Calculated properties

When Sc4RhAu2Ag (R-3m) is calculated with SevenNet-0 (machine-learned potential), the bulk modulus is 94 GPa. When RuP (C2/m) is calculated with r2SCAN, the bulk modulus is 218 GPa. When BaHBr2 (P2/m) is calculated with PBEsol, the bulk modulus is 28 GPa. When LaAuO (P4/nmm) is calculated with MACE-MPA-0+D3(BJ) (machine-learned potential), the bulk modulus is 102 GPa. We ran PBEsol on CaMgGa3 (I-4m2) and found that its bulk modulus is 54 GPa. When Ti4Si5Ge3 (Cm) is calculated with PET-OMat-S (machine-learned potential), the bulk modulus is 117 GPa. We ran MACE-MPA-0 (machine-learned potential) on NbMo2Pt (Ama2) and found that its bulk modulus is 228 GPa. We ran PBEsol on Ru2PtCuAl2 (P4/mmm) and found that its bulk modulus is 220 GPa. When HfZrAg (I4mm) is calculated with MACE-MPA-0 (machine-learned potential), the bulk modulus is 106 GPa. We ran PET-OMat-S+D3(BJ) (machine-learned potential) on Cs2InBr2Cl3 (Fmm2) and found that its bulk modulus is 10 GPa. When HfZr3VN5 (I4mm) is calculated with PBEsol (remark: not the ground state), the bulk modulus is 257 GPa. We ran PBEsol on TiNb2Mo5 (I4/mmm) and found that its bulk modulus is 232 GPa. When WAu4 (I4/m) is calculated with MACE-MPA-0 (machine-learned potential), the bulk modulus is 176 GPa. We ran r2SCAN on CsMgKTe2 (C2/m) and found that its bulk modulus is 13 GPa. We ran PET-OMat-S (machine-learned potential) on Rh3CuZn2 (Cmmm) and found that its bulk modulus is 172 GPa. We ran LDA on Hf3UN4 (Pm-3m) and found that its bulk modulus is 292 GPa. We ran MACE-MPA-0+D3(BJ) (machine-learned potential) on Sr2TaNbN2O4 (I4) and found that its bulk modulus is 158 GPa. We ran PBEsol on Pt5Sn2 (P4/mmm) and found that its bulk modulus is 199 GPa. When YAgSSe (R-3m) is calculated with PBEsol, the bulk modulus is 71 GPa. We ran PET-OMat-S (machine-learned potential) on Ti2IrGe2 (C2/m) and found that its bulk modulus is 145 GPa. When Pd2NiSb6 (P-31m) is calculated with MACE-MPA-0 (machine-learned potential), the bulk modulus is 77 GPa. When HfRuFeGa (F-43m) is calculated with SevenNet-l3i5 (machine-learned potential), the bulk modulus is 144 GPa. We ran MACE-MPA-0 (machine-learned potential) on TaFeRhZn (F-43m) and found that its bulk modulus is 223 GPa. When Pt3AgCu4 (Pmm2) is calculated with SevenNet-l3i5 (machine-learned potential), the bulk modulus is 171 GPa.